DFT results

Compound	Space group	Theory	Electron self-trapping energy [eV]	Electron polaron level below the CBM [eV]	W-site electron polaron level below the conduction band edge [eV]
CsLiO4W	#20	DFT-r2SCAN	1.09	2.76	2.76